Calculated properties

| formula | symmetry | case | functional | remark | result |
|---|---|---|---|---|---|
| Er in place of Al at the 180° domain wall on (10-10) in wurtzite AlN | - | the zigzag inversion boundary IDB*, charge 0, one defect per 93 Å² of wall, wall moving held flat | LDA on r2SCAN+rVV10 geometries | not checked against measurements | barrier for the wall to step through the defect (easier direction) 3.073 eV; barrier for the wall to step through the defect (harder direction) 3.196 eV; highest overall climb for the wall to pass the defect (easier direction) 3.146 eV; highest overall climb for the wall to pass the defect (harder direction) 3.196 eV; barrier for the same area of wall without the defect 2.976 eV |
| methylated amorphous SiO2 (a model of SiOCH), with 2.8 Si-CH3 and 1.4 OH per nm² | - | reaction OH* + BuPO3H2 → O2P(OH)Bu* + H2O (BuPO3H2 = butylphosphonic acid), 1.45 nm² cell | ωB97M-V//r2SCAN+rVV10 with a CCSD(T) cluster correction | not checked against measurements; one patch of a glass that a learned potential made; the slab may have a lower form | reaction energy (from the separated reactants to the adsorbed products) -0.89 eV; reaction energy (from the separated reactants to the separated products) -0.39 eV; desorption energy of the gaseous product 0.50 eV |
| Si | Fd-3m, No. 227 | interstitial N at the full screw dislocation core, Burgers vector 1/2⟨110⟩, line along ⟨110⟩, core structure: glide set, reconstructed with a double period, one defect per 15.4 Å of line | HSE06 on r2SCAN geometries | the same calculation in r2SCAN missed its lab check | binding energy to the dislocation (positive if they attract, Fermi level 0.22 eV above the valence band) 1.78 eV; binding energy to the dislocation (positive if they attract, Fermi level 0.95 eV above the valence band) 2.05 eV |
| MIM capacitor stack with an amorphous Al2O3 dielectric, W(110) electrodes and 6.2 added O atoms per nm² | - | - | LAK | one small model of the interface | number of Bader electrons gained by the electrode per interface area -7.80 per nm² |
| Ru(0001), with a quarter layer of O in hcp hollows (2×2) | - | surface Ru atom (bonded to H, O and 9 Ru, and to Ge of the adsorbate; 1.0 Å below the adsorbate-free surface's top heavy atom) beside reacted GeH4 (split into GeH3 (on Ru) and H (on Ru)), coverage 0.99 per nm² | r2SCAN ΔSCF on r2SCAN+rVV10 geometries | its lab check passed, but had no case like this; other products may be lower | core-level Ru 3d5/2 binding energy (from the Fermi level, calibrated to one measured line) 280.01 eV; core-level Ru 3d5/2 binding-energy shift (relative to the substrate's own line) 0.02 eV; initial-state part of the Ru 3d5/2 shift (relative to the substrate's own line) 0.02 eV; final-state (screening) part of the Ru 3d5/2 shift (relative to the substrate's own line) 0.00 eV |
| LaPd2Al3 | P6/mmm, No. 191 | r2SCAN structure | LAK + Boltzmann transport with a constant relaxation time | the same calculation in r2SCAN missed its lab check on Hall coefficients for a constant mean free path | ordinary weak-field Hall coefficient at 295 K (negative if electron-like) (field along a) -0.032 ×10⁻¹⁰ m³/C; ordinary weak-field Hall coefficient at 295 K (negative if electron-like) (field along c) 0.376 ×10⁻¹⁰ m³/C; ordinary weak-field Hall coefficient at 295 K (negative if electron-like) (averaged over directions) 0.104 ×10⁻¹⁰ m³/C |
| wurtzite AlN with Zn on 16.7% of the cation sites and Ti on 16.7% of the cation sites | - | (0001) film at +3% biaxial strain, one quasi-random Al32Zn8Ti8N48 cell, single domain | r2SCAN+rVV10 | not checked against measurements | piezoelectric constant e33 2.60 C/m²; piezoelectric constant e31 -0.33 C/m²; piezoelectric constant e15 -0.07 C/m²; piezoelectric constant e31,f of a clamped film -1.78 C/m² |
| amorphous phase of In-Ga-Zn-O with 1:1:2 cation stoichiometry | - | O atom (neighbours Ga at 1.88 Å (which has 4 O), Zn at 1.88 Å (3 O), Zn at 2.02 Å (4 O); 3.17 Å from the defect) at an O vacancy (charge +1; the missing O was bonded to 3 In and 1 Zn; nearest metals In at 2.0 Å, Zn at 2.0 Å, In at 2.4 Å, In at 2.8 Å and Zn at 3.7 Å) | LAK on r2SCAN geometries | a learned potential made the glass; this form is never the stable one in HSE06 | net s spin on the atom (in its PAW sphere) 0.006 electrons; net p spin on the atom (in its PAW sphere) 0.052 electrons |
| CH3CH2CH2C(a) → CH3CH2CHC(a) + H(a) on the Mo(110) facet | - | - | harmonic transition-state theory on RPBE//rev-vdW-DF2 | - | log10 of the forward rate constant in s⁻¹ (200 °C) 9.0; log10 of the forward rate constant in s⁻¹ (300 °C) 9.7; log10 of the forward rate constant in s⁻¹ (400 °C) 10.1; log10 of the backward rate constant in s⁻¹ (300 °C, per site at unit coverages) 8.3 |
| the reaction Ir(hfac)(CO)2* → Ir(CF3C(O)CC(CF3)O)(CO)2* + H* on Ir(211) | - | hfac: hexafluoroacetylacetonate | harmonic transition-state theory on r2SCAN+rVV10//rev-vdW-DF2 | the same calculation in rev-vdW-DF2 missed its lab check on barriers | log10 of the forward rate constant in s⁻¹ (200 °C) -1.8; log10 of the forward rate constant in s⁻¹ (300 °C) 0.9; log10 of the forward rate constant in s⁻¹ (400 °C) 2.8; log10 of the backward rate constant in s⁻¹ (300 °C, per site at unit coverages) -1.6; log10 of the reaction probability per collision from the gas (300 °C) 0.0 |
| LaCu2Sn2 | P4/nmm, No. 129 | r2SCAN structure | DFT (PBEsol) | - | ballistic conductance per area (across the (001) plane) 0.337 ×10¹⁵ S/m²; ballistic conductance per area (across the (100) plane) 0.477 ×10¹⁵ S/m²; ballistic conductance per area (across the (110) plane) 0.458 ×10¹⁵ S/m²; ballistic conductance per area (across the (101) plane) 0.467 ×10¹⁵ S/m²; ballistic conductance per area (across the (111) plane) 0.454 ×10¹⁵ S/m² |
| polar orthorhombic HfO2 | Pca21, No. 29 | C–vacancy complex (C_{O}–V_{O}), in the lowest form on its migration path | DFT (PBEsol) | a rival form or path lies close; not checked against measurements | lowest principal value of the elastic dipole (positive if it expands the crystal) (charge 0) -5.3 eV; middle principal value of the elastic dipole (positive if it expands the crystal) (charge 0) 8.6 eV; highest principal value of the elastic dipole (positive if it expands the crystal) (charge 0) 13.7 eV |
| gaseous Ru(iPr-amd)2(CO)2 | - | iPr-amd: N,N'-diisopropylacetamidinato | PBE0-D3(BJ) | - | shortest Ru-N distance (centre to ligand) 2.091 Å; longest Ru-N distance (centre to ligand) 2.142 Å; Ru-C distance (centre to ligand) 1.853 Å; intrinsic atomic orbital charge on the central Ru 0.81 e; Bader charge on the central Ru 1.22 e |
| reaction NiCp2(g) + SiH3CH3(g) → NiSi(s) + 2 CpH(g) + 1/2 C2H4(g) + H2(g) | - | - | optB88-vdW//rev-vdW-DF2 | this method missed its lab check, putting depositions too far uphill | electronic reaction energy -1.04 eV; reaction free energy with each gas at 1 bar (200 °C) -1.91 eV; reaction free energy with each gas at 1 bar (300 °C) -2.09 eV; reaction free energy with each gas at 1 bar (400 °C) -2.26 eV |
| the gas-phase dissociative ionization e⁻ + i-Si4H10 → Si(SiH3)3⁺ + H + 2 e⁻ | - | - | r2SCAN-D4//ωB97X-D3(BJ) | not checked against measurements | thermochemical threshold energy at 0 K 10.79 eV |
| Rh | Fm-3m, No. 225 | Cl diffusing interstitially | r2SCAN+rVV10 + harmonic transition-state theory on rescaled r2SCAN geometries and vibrations | not checked against measurements; the small cell strains the interstitial, raising its energy; the small cell strains the saddle, raising its energy; most of the impurity would be trapped at vacancies, so a measured diffusivity would be lower | log10 of the diffusivity in m²/s (100 °C) -24.6; log10 of the diffusivity in m²/s (400 °C) -16.4; log10 of the diffusivity in m²/s (800 °C) -12.6; activation energy of diffusion (Arrhenius slope at 400 °C) 1.36 eV; log10 of the diffusion prefactor D0 in m²/s (400 °C) -6.2 |
| InGaZnO4 in the amorphous phase | - | Ga atom (with a share of the trapped electrons; neighbours O at 1.85, 1.86 and 1.93 Å; nearest metal Zn at 2.55 Å; 3.03 Å from the defect) at interstitial H (charge -1; as a hydroxyl; nearest metals Zn at 2.5 Å, Zn at 2.5 Å, Ga at 2.7 Å, In at 2.9 Å and Ga at 3.0 Å) | LAK on r2SCAN geometries | such values missed their lab check; a learned potential made the glass; it may ionize in a larger cell; metals trap two of the electrons, and in HSE06 such forms are almost never as stable as charge +1 | quadrupole coupling C_Q of ⁷¹Ga 14.6 MHz; field-gradient asymmetry η 0.63 |
| HfCl4 on hydroxylated m-ZrO2 (-111) with 2.3 on-top OH, 2.3 bridging OH and 2.3 co-adsorbed H2O molecules per nm² | - | coverage 0.75 per nm², intact | r2SCAN+rVV10 | a bond of the surface opens | deformation energy of the surface 2.02 eV; deformation energy of the adsorbate 2.04 eV; interaction energy of the deformed adsorbate and surface -6.97 eV; nonlocal dispersion term of the adsorption energy -0.65 eV; zero-point energy change on adsorption 0.03 eV; highest harmonic wavenumber of the adsorbate 340 cm-1 |
| elementary step AlF2I* → AlF2* + I* at the Al/Ni-terminated (110) surface of NiAl | - | - | harmonic transition-state theory on rev-vdW-DF2 | this method missed its lab check on barriers | log10 of the backward rate constant in s⁻¹ (300 °C, per site at unit coverages) 10.3; log10 of the reaction probability per collision from the gas (300 °C) 0.0 |
| Ga2O3 in the amorphous phase | - | O atom (of a hydroxyl; neighbours Ga at 1.97 Å (which has 5 O), Ga at 2.14 Å (5 O), Ga at 2.16 Å (4 O); H at 1.001 Å; 1.0 Å from the defect) at interstitial H (charge -1; as a hydroxyl; nearest metals Ga at 2.6 Å, Ga at 2.6 Å, Ga at 2.8 Å, Ga at 2.8 Å and Ga at 2.9 Å) | r2SCAN ΔSCF | a learned potential made the glass; metals trap two of the electrons, and in HSE06 such forms are almost never as stable as charge +1; without the cell's charged background, about 0.2 eV higher per unit of positive charge | core-level O 1s binding-energy shift (relative to its element's mean in the defect-free film) 0.37 eV |
| hydroxylated α-Al2O3(0001), with 15.3 bridging OH per nm² | - | band of the symmetric C-H stretch of CH3 bonded to N (2 modes per cell) at the reacting site after the step O-H* + SiMe2(NMe2)2 → O-SiMe2(NMe2)* + HNMe2, 1.4 nm² cell | rev-vdW-DF2 | the product may have lower forms | mean length of the stretching bonds 1.110 Å |
| fluorinated hexagonal La2O3(0001), with 15.0 F per nm² | - | surface O atom (bonded to 4 La; 2.3 Å below the surface's top heavy atom) | r2SCAN+rVV10 | one of several forms of this termination; the surface is metastable, as it has a lower form | shortest bond length O-La 2.30 Å; longest bond length O-La 2.40 Å |
| dissociative attachment of a free electron to an isolated IrF molecule producing Ir and F⁻ | - | - | CCSD(T)//ωB97X-D3(BJ) | not checked against measurements; includes a large, rough spin-orbit shift | thermochemical threshold energy at 0 K 0.68 eV |
| NiSi2 | Fm-3m, No. 225 | Cl at an interstitial site (Cl_{i}) | r2SCAN + defect scattering theory | not checked against measurements; the real crystal may never be dilute in its defects; a host atom left its site as it relaxed; may depend on the cell's size | residual resistivity in the dilute limit 29.4 μΩ cm per at.% |